formula  symmetry  system  method  remark  maximum zone-center phonon frequency (no LO-TO splitting) [1/cm]
Sc3In2GaN6 (scandium indium gallium nitride)  P-3m1  -  GGA-PBEsol  without LO-TO splitting  624
AuInTe2  I-42d  on the lattice of AgInTe2  GGA-PBEsol  without LO-TO splitting  161
Cs2RbScF6 (cesium rubidium scandium fluoride)  Fm-3m  -  r²SCAN  without LO-TO splitting  513
Ti2TaW5  C2/m  +4.5% biaxial strain in the (001) plane  EAM (force field)  without LO-TO splitting  285
Pd2Al intermetallic  Cmc21  -  r²SCAN  without LO-TO splitting  343
MgAuAs (magnesium gold arsenide)  P63mc  -  PET-MAD-S 1.6 (machine-learned potential)  without LO-TO splitting  221
LaAg4In intermetallic  Cmmm  -  PET-OMAD-S (machine-learned potential)  without LO-TO splitting  202
Hf2Pt2ZnHg intermetallic  C2/m  +0.8% biaxial strain in the (001) plane  GGA-PBEsol  without LO-TO splitting  205
CaTlN (calcium thallium nitride)  P4/nmm  -  PET-OMAD-S (machine-learned potential)  without LO-TO splitting  587
LaAgSi (lanthanum silver silicide)  I41md  +2.4% biaxial strain in the (001) plane, other dimensions held  HSE  without LO-TO splitting  276
Cd2Hg2ZnS5  Cm  -  Stillinger-Weber (force field)  without LO-TO splitting  426
Ga2AlAs3  P3m1  at 1 GPa  r²SCAN  without LO-TO splitting  378